- La3YO6 [Cm]: DFT (PBE) (remark: doubtful: it includes the strain energy of another functional's geometry) formation energy -3.3 eV/atom
- orthorhombic Na₄SbNbAs₄ [No. 23]: PET-MAD-S 1.6 (machine-learned potential) formation energy -0.4 eV/atom
- Cu2Te [Fm-3m]: DFT-LDA formation energy 0.2 eV/atom [expt.: Cu2Te (phase not stated): formation enthalpy -10 kcal/mol (298 K)]
- monoclinic Na₇Ni₅AgO₁₀ [No. 8]: PBE+U formation energy -1.2 eV/atom
- tetragonal LaCuOS (lanthanum copper oxysulfide) [No. 129]: DFT (PBE) formation energy -2.0 eV/atom
- orthorhombic CsGaBrF₂ [No. 44]: PBEsol+D3(BJ) (remark: doubtful: it includes the strain energy of another functional's geometry) formation energy -2.2 eV/atom
- wurtzite zinc monoselenide: revPBE+D3(BJ) formation energy -0.6 eV/atom [expt.: ZnSe (F-43m): formation enthalpy -163 kJ/mol (298 K)]
- hexagonal Pd₃Ni₃GeSi₂ [No. 174]: TPSS (remark: doubtful: it includes the strain energy of another functional's geometry) formation energy -0.6 eV/atom